Calculated properties

Compound & System & Method & Mean Born effective charge of oxygen at right angles to the c axis [e] & Mean Z*$_{∥}$(O), parallel to c [e] \\
\hline
wurtzite-structure Zn$_{0.67}$Mg$_{0.33}$O with 2.08% cation-site occupancy by germanium and 2.08% charge-compensating metal-site vacancies & fully relaxed, single Zn$_{30}$Mg$_{16}$GeO$_{48}$ SQS & r²SCAN+rVV10 & -1.95 & -2.01 \\